DFT results

Crystal & System & Functional & Remark & Log10 of the forward rate constant in s⁻¹ (200 °C) & Log10 of the forward rate constant in s⁻¹ (300 °C) & Log10 of the forward rate constant in s⁻¹ (400 °C) \\
\hline
bond scission step SiH$_3$CH$_3$* → SiH$_2$CH$_3$* + H* on the Co/Si-terminated (100) facet of CoSi at an initial coverage of 8.5 Cl* per nm² & 1.17 nm² cell & harmonic transition-state theory on RPBE//rev-vdW-DF2 & the surface itself rearranges; the reactant is unbound in this method, so this means little & -9.1 & -5.7 & -3.4 \\
reaction Ir(acac)3* → Ir(CH$_3$C(O)CC(CH$_3$)O)(acac)2* + H* on Ir(211) predosed with 4.4 Al per nm² & 1.82 nm² cell, acac: acetylacetonate & harmonic transition-state theory on RPBE//rev-vdW-DF2 & may be too fast, as any rise to the separated fragments isn't counted; the reactant is unbound in this method, so this means little & 13.0 & 13.1 & 13.1 \\